Computed values

Crystal & Case & Functional & Remark & Electronic free energy relative to Ab Bc stacking with 3×10¹³ holes per cm² [meV per unit cell] & Electronic free energy relative to Ab Bc stacking with 1×10¹³ holes per cm² [meV per unit cell] & Electronic free energy relative to Ab Bc stacking with 0.3×10¹³ holes per cm² [meV per unit cell] & Electronic free energy relative to Ab Bc stacking with no carriers [meV per unit cell] \\
\hline
parallel bilayer of BN midway between Ab Bc and Ab Ca stacking & site order bottom to top, uppercase = anion, symmetric double-gate doping, T_el = 300 K, fixed ions & r2SCAN+rVV10 & not checked against measurements & 3.51 & 4.21 & 4.43 & 4.52 \\